Computed values

optB86b-vdW on r2SCAN geometries gives Rh diffusion by exchange with a vacancy in cubic TiN in Fm-3m, #225 (substitutional on the Ti site, paired with a Ti vacancy, chemical potentials limited by the elemental phases or spontaneous vacancy formation, competing compounds neglected) (remark: the same calculation in r2SCAN missed its lab check; diffusion in real samples may be far faster) an activation energy for diffusion including vacancy formation in the titanium-rich limit of 5.12 eV and an activation energy for diffusion including vacancy formation in the nitrogen-rich limit of 2.60 eV.
optB86b-vdW on r2SCAN geometries predicts that Sc migration by the vacancy mechanism in NiAl in Pm-3m (on Al's site, paired with a vacancy of Al, rich limits set by the pure elements or spontaneous vacancies, ignoring other compounds) (remark: the same calculation in r2SCAN missed its lab check; an upper bound; diffusion in real samples may be far faster) has an activation energy for diffusion including vacancy formation in the nickel-rich limit of 2.44 eV and an activation energy for diffusion including vacancy formation in the aluminum-rich limit of 3.51 eV.
DFT-r2SCAN predicts that Si vacancy migration in orthorhombic TiSi2 in Cmcm, #63 (self-diffusion, lattice parameters a < c < b, rich limits from the pure elements or spontaneous vacancy formation, competing phases neglected) (remark: this method missed its lab check; diffusion in real samples may be far faster) has an activation energy for diffusion including vacancy formation in the titanium-rich limit of 0.95 eV and an activation energy for diffusion including vacancy formation in the silicon-rich limit of 1.65 eV.
DFT-r2SCAN gives Rh diffusion by exchange with a vacancy in tetragonal NbAl3 in I4/mmm, #139 (substitutional on the Al site, paired with an Al vacancy, chemical potentials limited by the elemental phases or spontaneous vacancy formation, competing compounds neglected) (remark: this method missed its lab check; diffusion in real samples may be far faster) an activation energy for diffusion including vacancy formation in the niobium-rich limit of 3.69 eV and an activation energy for diffusion including vacancy formation in the aluminum-rich limit of 4.33 eV.
optB86b-vdW on r2SCAN geometries predicts that Cu diffusion by exchange with a vacancy in tetragonal Ru2Al3 in I4/mmm, #139 (substitutional on the Ru site, paired with a Ru vacancy, chemical potentials limited by the elemental phases or spontaneous vacancy formation, competing compounds neglected) (remark: the same calculation in r2SCAN missed its lab check; an upper bound; diffusion in real samples may be far faster) has an activation energy for diffusion including vacancy formation in the ruthenium-rich limit of 5.22 eV and an activation energy for diffusion including vacancy formation in the aluminum-rich limit of 3.55 eV.
optB86b-vdW on r2SCAN geometries predicts that Au diffusion by exchange with a vacancy in orthorhombic TiSi in Pnma, #62 (on the Si site, paired with a V_Si, axes b < c < a, rich limits from the pure elements or spontaneous vacancy formation, competing phases ignored) (remark: the same calculation in r2SCAN missed its lab check; diffusion in real samples may be far faster) has an activation energy for diffusion including vacancy formation in the titanium-rich limit of 4.08 eV and an activation energy for diffusion including vacancy formation in the silicon-rich limit of 5.62 eV.
PBEsol on r2SCAN geometries predicts that Sc migration by the vacancy mechanism in W in Pm-3n (on W's site, paired with a vacancy of W) (remark: the same calculation in r2SCAN missed its lab check on differences between solutes) has a diffusion activation energy at the equilibrium vacancy concentration of 6.55 eV and a diffusion activation energy at constant vacancy concentration of 2.80 eV.
DFT-r2SCAN predicts that Ni migration by the vacancy mechanism in Os in P63/mmc (on Os's site, paired with a vacancy of Os) (remark: this method missed its lab check on differences between solutes) has a diffusion activation energy at the equilibrium vacancy concentration of 5.87 eV and a diffusion activation energy at constant vacancy concentration of 2.60 eV.
DFT-r2SCAN predicts that vanadium diffusion by exchange with a vacancy in tetragonal Ti2CN in I41/amd, #141 (ordered alloy, substitutional on the Ti site, paired with a Ti vacancy) (remark: this method missed its lab check; diffusion in real samples may be far faster) has a diffusion activation energy at the equilibrium vacancy concentration, bulk Ti reference of 9.74 eV.
DFT-r2SCAN predicts that Y diffusion by exchange with a vacancy in cubic ScAl in Pm-3m, #221 (substitutional on the Sc site, paired with a Sc vacancy, chemical potentials limited by the elemental phases or spontaneous vacancy formation, competing compounds neglected) (remark: this method missed its lab check; the whole cell distorts, so it may depend on the cell's size; an upper bound; diffusion in real samples may be far faster) has an activation energy for diffusion including vacancy formation in the scandium-rich limit of 2.80 eV and an activation energy for diffusion including vacancy formation in the aluminum-rich limit of 1.82 eV.
DFT-r2SCAN gives Ir migration by the vacancy mechanism in Ti2N in P42/mnm (on Ti's site, paired with a vacancy of Ti, rich limits set by the pure elements or spontaneous vacancies, ignoring other compounds) (remark: this method missed its lab check; diffusion in real samples may be far faster) an activation energy for diffusion including vacancy formation in the titanium-rich limit of 5.60 eV and an activation energy for diffusion including vacancy formation in the nitrogen-rich limit of 3.40 eV.
optB86b-vdW on r2SCAN geometries gives Ni diffusion by exchange with a vacancy in cubic NbC in Fm-3m, #225 (substitutional on the C site, paired with a C vacancy, chemical potentials limited by the elemental phases or spontaneous vacancy formation, competing compounds neglected) (remark: the same calculation in r2SCAN missed its lab check; diffusion in real samples may be far faster) an activation energy for diffusion including vacancy formation in the niobium-rich limit of 2.63 eV and an activation energy for diffusion including vacancy formation in the carbon-rich limit of 2.76 eV.
optB86b-vdW on r2SCAN geometries predicts that Ir diffusion by exchange with a vacancy in cubic OsAl in Pm-3m, #221 (substitutional on the Os site, paired with an Os vacancy, chemical potentials limited by the elemental phases or spontaneous vacancy formation, competing compounds neglected) (remark: the same calculation in r2SCAN missed its lab check; an upper bound; diffusion in real samples may be far faster) has an activation energy for diffusion including vacancy formation in the osmium-rich limit of 4.18 eV and an activation energy for diffusion including vacancy formation in the aluminum-rich limit of 3.45 eV.
RPBE on r2SCAN geometries gives Mn diffusion by exchange with a vacancy in cubic Mo3Si in Pm-3n, #223 (substitutional on the Mo site, paired with a Mo vacancy, chemical potentials limited by the elemental phases or spontaneous vacancy formation, competing compounds neglected) (remark: the same calculation in r2SCAN missed its lab check; an upper bound; diffusion in real samples may be far faster) an activation energy for diffusion including vacancy formation in the molybdenum-rich limit of 4.24 eV and an activation energy for diffusion including vacancy formation in the silicon-rich limit of 3.83 eV.
PBEsol on r2SCAN geometries gives Rh diffusion by exchange with a vacancy in tetragonal TiAlN2 in I41/amd, #141 (ordered alloy, substitutional on the N site, paired with a N vacancy) (remark: the same calculation in r2SCAN missed its lab check; diffusion in real samples may be far faster) a Q with thermal equilibrium vacancies (relative to N2) of 6.42 eV.
PBEsol on r2SCAN geometries predicts that Si diffusion by exchange with a vacancy in cubic AuAl2 in Fm-3m, #225 (substitutional on the Al site, paired with an Al vacancy, chemical potentials limited by the elemental phases or spontaneous vacancy formation, competing compounds neglected) (remark: the same calculation in r2SCAN missed its lab check; diffusion in real samples may be far faster) has an activation energy for diffusion including vacancy formation in the gold-rich limit of 2.21 eV and an activation energy for diffusion including vacancy formation in the aluminum-rich limit of 2.89 eV.
optB86b-vdW on r2SCAN geometries predicts that Rh diffusion by exchange with a vacancy in hexagonal Re in P63/mmc, #194 (on the Re sublattice, in a pair with one Re vacancy) (remark: the same calculation in r2SCAN missed its lab check on differences between solutes) has a diffusion activation energy at the equilibrium vacancy concentration of 5.32 eV and a diffusion activation energy at constant vacancy concentration of 1.98 eV.
DFT-r2SCAN predicts that Li diffusion by exchange with a vacancy in cubic TiC in Fm-3m, #225 (substitutional on the Ti site, paired with a Ti vacancy, chemical potentials limited by the elemental phases or spontaneous vacancy formation, competing compounds neglected) (remark: this method missed its lab check; a lower path may be missing; diffusion in real samples may be far faster) has an activation energy for diffusion including vacancy formation in the titanium-rich limit of 8.53 eV and an activation energy for diffusion including vacancy formation in the carbon-rich limit of 7.73 eV.
PBEsol on r2SCAN geometries predicts that Ir migration by the vacancy mechanism in MoN in Pnma (on Mo's site, paired with a vacancy of Mo, axes b < c < a, rich limits set by the pure elements or spontaneous vacancies, ignoring other compounds) (remark: the same calculation in r2SCAN missed its lab check; the perfect host can distort, which makes this less sure; diffusion in real samples may be far faster) has an activation energy for diffusion including vacancy formation in the molybdenum-rich limit of 3.73 eV and an activation energy for diffusion including vacancy formation in the nitrogen-rich limit of 2.66 eV.
optB86b-vdW on r2SCAN geometries predicts that Ir diffusion by exchange with a vacancy in cubic RuSi in Pm-3m, #221 (substitutional on the Si site, paired with a Si vacancy, chemical potentials limited by the elemental phases or spontaneous vacancy formation, competing compounds neglected) (remark: the same calculation in r2SCAN missed its lab check; an upper bound; diffusion in real samples may be far faster) has an activation energy for diffusion including vacancy formation in the ruthenium-rich limit of 1.52 eV and an activation energy for diffusion including vacancy formation in the silicon-rich limit of 2.12 eV.
optB86b-vdW on r2SCAN geometries gives Fe diffusion by exchange with a vacancy in hexagonal WC in P-6m2, #187 (substitutional on the W site, paired with a W vacancy, chemical potentials limited by the elemental phases or spontaneous vacancy formation, competing compounds neglected) (remark: the same calculation in r2SCAN missed its lab check; diffusion in real samples may be far faster) an activation energy for diffusion including vacancy formation in the tungsten-rich limit of 10.04 eV and an activation energy for diffusion including vacancy formation in the carbon-rich limit of 9.55 eV.
PBEsol on r2SCAN geometries gives Pd diffusion by exchange with a vacancy in tetragonal MoSi2 in I4/mmm, #139 (substitutional on the Mo site, paired with a Mo vacancy, chemical potentials limited by the elemental phases or spontaneous vacancy formation, competing compounds neglected) (remark: the same calculation in r2SCAN missed its lab check; may not be converged with the cell's size; an upper bound; diffusion in real samples may be far faster) an activation energy for diffusion including vacancy formation in the molybdenum-rich limit of 9.76 eV and an activation energy for diffusion including vacancy formation in the silicon-rich limit of 7.96 eV.
optB86b-vdW on r2SCAN geometries gives Zr diffusion by exchange with a vacancy in trigonal Ta2C in P-3m1, #164 (substitutional on the Ta site, paired with a Ta vacancy, chemical potentials limited by the elemental phases or spontaneous vacancy formation, competing compounds neglected) (remark: the same calculation in r2SCAN missed its lab check; diffusion in real samples may be far faster) an activation energy for diffusion including vacancy formation in the tantalum-rich limit of 8.61 eV and an activation energy for diffusion including vacancy formation in the carbon-rich limit of 7.61 eV.
RPBE on r2SCAN geometries gives Cr migration by the vacancy mechanism in RuTi in Pm-3m (on Ru's site, paired with a vacancy of Ru, rich limits set by the pure elements or spontaneous vacancies, ignoring other compounds) (remark: the same calculation in r2SCAN missed its lab check; an upper bound; diffusion in real samples may be far faster) an activation energy for diffusion including vacancy formation in the ruthenium-rich limit of 6.48 eV and an activation energy for diffusion including vacancy formation in the titanium-rich limit of 5.00 eV.